{"compound": "Tl3PbZrTe4I", "space_group": "P41", "system": "temperature: 300", "method": "r²SCAN+rVV10", "c-axis lattice thermal conductivity at 300 K from the Boltzmann transport equation with r2SCAN [W m⁻¹ K⁻¹]": 0.45}